First-principles data

freestanding (0001)-oriented film of wurtzite ZnO (P63mc, 7 cation layers thick), 2×2 cell, with 2 × (OH⁻ added on the positive face and H⁺ added on the negative face), doped with 1 Ca for Zn per 36 Å² cell, dopants in the outermost cation layer at the polarization's positive face | one-shot HSE06 on r2SCAN+rVV10 orbitals and geometries (remark: not checked against measurements) | solution energy (taking up rock-salt CaO and giving off wurtzite ZnO): -0.494 eV per Ca